Computed values

formula, system, method, remark, result
Cl at an interstitial site in amorphous In-Ga-Zn oxide (In:Ga:Zn = 2:2:1 at. ratio), "at a site where it relaxes in charge state -1 to a chloride ion with Cl–In bond lengths of 2.61, 2.62 and 2.90 Å, Fermi level at the CBM, relative to ½Cl₂", HSE06, a learned potential made the glass; not checked against measurements; one site in one model, formation energy in charge state -1 -0.48 eV
AlN, "C incorporated on the N sublattice complexed with H in an interstitial position (C_N–Hᵢ), charge -1, spin 1/2, about Cs symmetry, nucleus: Al with 4 N at 1.85 to 1.90 Å, 4.06 Å from the atom with the most spin, mean of 2 alike", HSE06, this charge is never the stable one; the isotropic part lacks core polarization, principal ²⁷Al hyperfine coupling of smallest magnitude 13.9 MHz; intermediate-magnitude principal value of the ²⁷Al hyperfine tensor 13.9 MHz; ²⁷Al principal hyperfine constant Aii (largest in magnitude) 17.2 MHz
Mo(acac)2(ads) on Mo(110), acac: acetylacetonate, optB88-vdW//rev-vdW-DF2, the same calculation in rev-vdW-DF2 missed its lab check, "ΔEf [Mo(s), CH₄(g), H₂O(g), H₂(g) reference] 5.29 eV"
amorphous Si₃N₄ surface with 4.3 NH₂ and 4.3 NH groups per nm², "N atom (bonded to 2 C and Ti; one of 3 alike) of intact adsorbed Ti(NMe2)4, adsorption density 0.86 nm⁻²", HSE06 ΔSCF on r2SCAN+rVV10 geometries, "not checked against measurements; one small patch, and a learned potential made the glass; the surface is metastable, as it has a lower form; partly dissociated, with a bond stretched by over 18%; a bond of the surface opens", N 1s core-electron binding energy shift ΔCEBE relative to N with 2 C and Ti as bonded neighbours in Ti(NMe2)4 vapour -0.48 eV